Simulation summary

Formula, Space group, Functional, Remark, Result
CoFeEuP₂, I-4m2, PBEsol, -, ΔHf -1.05 eV/atom
RhV, Cmmm, r2SCAN+SOC, -, ΔHf -0.44 eV/atom
GaSnAgF₆, P3, rVV10, without LO-TO splitting, highest Γ-point phonon frequency 485 cm-1
LaScSe2, P4/mmm, PBEsol, -, minimum optical phonon frequency ω_min at the Γ point (imaginary modes negative) 66.96 cm-1